Simulation summary

AlBAsSb (R3m, rhombohedral), at 1 GPa
functional: PBEsol
electronic density of states near the Fermi level (within about 0.2 eV): 0.313 states/eV per atom

Hf2Au (I4/mmm), +4.5% biaxial strain in the (001) plane, other dimensions held
functional: revPBE
electronic density of states near the Fermi level (within about 0.2 eV): 0.456 states/eV per atom
Fermi velocity averaged over the Fermi surface: 4.002 10⁵ m/s
E$_{strain}$: 73.10 meV atom⁻¹
average of the two in-plane principal stresses (tension taken as positive): 11.27 GPa

CuSe (P4/nmm)
functional: rev-vdW-DF2
electronic density of states near the Fermi level (within about 0.2 eV): 0.682 states/eV per atom
Fermi velocity averaged over the Fermi surface: 4.744 10⁵ m/s

HfTiSi4 (F222)
functional: WC
electronic density of states near the Fermi level (within about 0.2 eV): 0.347 states/eV per atom